Calculated properties

Formula & Space group & System & Functional & Remark & Result \\
\hline
Br1 Cl1 Ga2 O6 & R3m & - & r2SCAN & - & CBM effective mass 0.60 m₀ \\
Cl3 Na1 & R-3m & +1% uniaxial strain along [1-100] & HSE06 & doubtful & harmonic average of the effective mass of holes over crystal directions 2.248 m₀ \\